Simulation summary

Within r2SCAN+rVV10, (C2H8N)2(Br2)Br2 (space group C2/m) is found to have a density of 2.25 g/cm³, an energy above competing phases of 80 meV/atom and a cohesive energy of 3.53 eV/atom.
Br6MnNaRu (space group P312) was studied in r2SCAN+U+rVV10, where its density equals 4.47 g/cm³.
NaLiF2 (space group Fd-3m) was studied in DFT-r2SCAN, where its density equals 2.81 g/cm³, its energy above competing phases equals 43 meV/atom and its cohesive energy equals 4.12 eV/atom.
Ba2CuHgO4 (Hg1201) (space group P4/mmm) was studied in r2SCAN+rVV10, where its density equals 7.00 g/cm³, its energy above competing phases equals -23 meV/atom and its cohesive energy equals 4.47 eV/atom.